When Mn solute atom at an Ru lattice site, coherent TB on (10-12), in elemental ruthenium in P63/mmc is calculated with PBEsol on r2SCAN geometries (remark: not checked against measurements; this method finds another magnetic state), the E_seg at the tighter in-plane site of the fault, negative for binding is -0.509 eV.
We ran r²SCAN on interstitial Na at the extrinsic stacking fault on (0001) in GaN in P63mc (charge +1) (remark: not checked against measurements) and found that its ΔE_seg (most stable site in or adjacent to the polar fault vs. the side where the guest is lower in energy, < 0 if bound) is 0.291 eV.
We ran r²SCAN on Be on Rh's site at the intrinsic stacking fault on (111) in Rh in Fm-3m (remark: not checked against measurements) and found that its segregation energy at the site closest to the fault plane (negative = bound) is -0.183 eV.
When Al on C's site at the double Shockley stacking fault (6,2) on (0001) in SiC in P63mc (4H polytype, Zhdanov numbers counted towards the Si face, charge -1) is calculated with PBEsol on rescaled r2SCAN geometries (VASP) (remark: not checked against measurements; uncertain by about 0.01 eV from the potential step across the fault), the energy change on moving the guest from a bulk cubic site on its lower-energy side of the polar fault to the site nearest the fault plane (negative if bound) is 0.063 eV and the energy change on moving the guest from a bulk cubic site on its lower-energy side of the polar fault to the lowest-energy site near the fault (negative if bound) is 0.025 eV.
We ran PBEsol on r2SCAN geometries on Zr on C's site at the coherent twin boundary on (111) in C in Fd-3m (charge 0) (remark: not checked against measurements; a lower structure may be missing) and found that its segregation energy at the site closest to the fault plane (negative = bound) is -0.037 eV and its minimum segregation energy among sites near the fault, negative if attractive is -0.458 eV.
We ran RPBE on r2SCAN geometries on W-site Ge at the energy barrier top for 1/2[11-1] shear on (112) in wolfram in Im-3m (remark: not checked against measurements) and found that its segregation energy at the site closest to the fault plane (negative = bound) is -1.198 eV.
We ran RPBE on r2SCAN geometries on Ir solute atom at an Pt lattice site, coherent TB on (111), in platinum in Fm-3m (remark: not checked against measurements) and found that its segregation energy at the site closest to the fault plane (negative = bound) is 0.007 eV and its minimum segregation energy among sites near the fault, negative if attractive is -0.014 eV.
We ran r²SCAN on Mo-site Y at the energy barrier top for 1/2[1-11] shear on (110) in molybdenum in Im-3m (remark: not checked against measurements) and found that its segregation energy at the site closest to the fault plane (negative = bound) is -0.761 eV and its Δγ per 1% of sites (dilute random solution estimate) is -30.1 mJ/m².
When Bi substituting for Cu at an extrinsic stacking fault (ESF) on (111) in copper in Fm-3m is calculated with r²SCAN (remark: not checked against measurements), the segregation energy at the site closest to the fault plane (negative = bound) is -0.126 eV.
When substitutional Al on the Zn site at the (11-20) prismatic stacking fault in zinc monoxide in P63mc (R = 1/2[1-101], q = +1) is calculated with r²SCAN (remark: not checked against measurements), the segregation energy at the site closest to the fault plane (negative = bound) is 0.085 eV and the minimum segregation energy among sites near the fault, negative if attractive is -0.110 eV.
When Fe substituting for Al at the (111) antiphase boundary in scandium trialuminide in Pm-3m (rigid-body shift (1/2)[1-10]) is calculated with RPBE on r2SCAN geometries (remark: not checked against measurements), the segregation energy at the site closest to the fault plane (negative = bound) is 0.228 eV and the minimum segregation energy among sites near the fault, negative if attractive is -0.147 eV.
We ran r2SCAN (VASP) on C substituting for Ga at an intrinsic stacking fault (ISF) on (111) in gallium monophosphide in F-43m (q = +1) (remark: not checked against measurements; uncertain by about 0.005 eV from the potential step across the fault) and found that its dopant segregation energy at the site closest to the fault plane, taken from the side of the polar fault with the lower dopant energy, negative values meaning segregation is favored is 0.023 eV and its minimum segregation energy over sites near the planar fault, for the side of the polar fault on which the defect has the lower energy, negative if bound to the fault is -0.027 eV.